Calculations on a neutral N vacancy (next to 1 Ge, 1 Si and 2 Sn) in Sn2Ge3SiN8 (C2/m) (28-atom supercell) with DFT (PBEsol) yield an average nearest-neighbor outward relaxation at the defect site of -0.004 Å and a max. displacement of host atoms of 0.309 Å. Calculations on a neutral Mg vacancy in AgPtMg2 (P4/mmm) (32-atom supercell) with DFT (PBEsol) yield an average nearest-neighbor outward relaxation at the defect site of -0.041 Å and a max. displacement of host atoms of 0.100 Å. With DFT (PBEsol), we obtain for a neutral Co-on-Fe antisite in CoFe (Pm-3m) (32-atom cell) an average nearest-neighbor outward relaxation at the defect site of 0.020 Å and a max. displacement of host atoms of 0.030 Å. With r2SCAN meta-GGA, we obtain for a neutral Fe vacancy in rhombohedral FeBiO3 (40-atom supercell) an average nearest-neighbor outward relaxation at the defect site of 0.180 Å and a max. displacement of host atoms of 0.270 Å. With DFT (PBE), we obtain for neutral antisite S on the Pt sublattice in PtRb2S2 (Immm) (35-atom supercell) an average nearest-neighbor outward relaxation at the defect site of 0.115 Å and a max. displacement of host atoms of 0.118 Å. With r2SCAN meta-GGA, we obtain for a neutral Au vacancy in K3AuGe4 (Pmmn) (32-atom cell) an average nearest-neighbor outward relaxation at the defect site of 0.009 Å and a max. displacement of host atoms of 0.211 Å. With DFT (PBEsol), we obtain for a neutral Cl vacancy (3-fold site) in Cs2NaCl3 (P-3m1) (24-atom cell) an average nearest-neighbor outward relaxation at the defect site of 0.115 Å and a max. displacement of host atoms of 0.117 Å. With DFT-LDA, we obtain for neutral antisite Nb on the vanadium sublattice in VNbTaN3 (P3m1) (24-atom supercell) an average nearest-neighbor outward relaxation at the defect site of 0.043 Å and a max. displacement of host atoms of 0.046 Å.